Simulation summary

monoclinic HfO₂ (#14), strontium incorporated on the hafnium sublattice, in its lowest form at each charge / r2SCAN meta-GGA (remark: not checked against measurements) / minimum principal component of the elastic dipole tensor, charge state -2, Fermi level at the valence band maximum (positive for expansion): 12.9 eV / intermediate principal double-force moment of the defect (elastic dipole, positive = expansive), charge -2, Fermi level at the top of the valence band: 18.3 eV / most positive principal value of the elastic dipole tensor for charge state -2, Fermi level pinned at the VBM (positive for an expansive defect): 26.6 eV